Calculated properties

Compound, Theory, Shortest film–substrate distance [Å], Interface dipole [eV]
ε-Cu15Si4(100)/cubic LaP(100) junction, r2SCAN+rVV10, 2.21, 1.20
P6/mmm LaGa2(10-11) on P63/mmc CuAlO2(10-10), r2SCAN+rVV10, 2.32, -0.0579
"face-centered cubic Pd(100)/tetragonal ZnSnP2(110) junction, lattice match 4", r2SCAN+rVV10, 2.24, 0.335
Pm-3m ScPd3(100) on R-3m NaErS2(10-14), r2SCAN+rVV10, 2.57, 0.781
P63/mmc RhTe(10-10) on F-43m TiPtGe(110), r2SCAN+rVV10, 2.46, 0.272
FeB-type ZrGe(110)/orthorhombic CdP2(100) junction, r2SCAN+rVV10, 2.59, -0.133
P-6m2 NbN(10-10) on Fm-3m MgS(100), r2SCAN+rVV10, 2.68, 0.287
rhombohedral HgIn(10-14)/rhombohedral RbTbSe2(0001) junction, r2SCAN+rVV10, 2.79, 3.88
face-centered cubic Ag(111)/palmierite-type Ba3P2O8(0001) junction, r2SCAN+rVV10, 3.17, 1.76
tetragonal ZrH2(101)/hexagonal CdSe(10-10) junction, r2SCAN+rVV10, 2.42, -1.02
hexagonal Hf(0001)/tetragonal Cu2CdSiTe4(103) junction, r2SCAN+rVV10, 2.62, 0.110
Fm-3m Pd(111) on Cmc21 Zn2PN3(100), r2SCAN+rVV10, 2.16, 0.938
hexagonal V2AlC(0001)/tetragonal Ga2Te5(121) junction, r2SCAN+rVV10, 2.52, -0.220
cubic HfW2(110)/cubic GaN(110) junction, r2SCAN+rVV10, 1.92, -0.534
cubic ZrRh3(100)/trigonal SnSe2(0001) junction, r2SCAN+rVV10, 2.32, -0.609
Pm-3m SrMg(100) on Fm-3m MgO(100), r2SCAN+rVV10, 2.17, 1.37
rhombohedral Bi4Se3(0001)/chalcopyrite CaGeN2(110) junction, r2SCAN+rVV10, 2.25, 0.875
CsCl-type TiRe(111)/trigonal BaMg2As2(0001) junction, r2SCAN+rVV10, 2.63, 1.51
TiAl3-type NbGa3(112)/trigonal CaMg2As2(0001) junction, r2SCAN+rVV10, 2.64, 1.24
rhombohedral Ni3Se2(01-12)/orthorhombic PbBi2S4(001) junction, r2SCAN+rVV10, 2.24, -0.234
Im-3m Nb(110) on R3m RbIO3(11-20), r2SCAN+rVV10, 2.02, 0.233
Cmcm FeAl6(100) on Ia-3 Y2O3(110), r2SCAN+rVV10, 1.80, 2.20
"tetragonal Nb5Se4(100)/tetragonal Li2CN2(101) junction, lattice match 2", r2SCAN+rVV10, 2.38, 1.04
hexagonal YSi2(10-10)/monoclinic La2SiO5(10-1) junction, r2SCAN+rVV10, 1.70, 1.72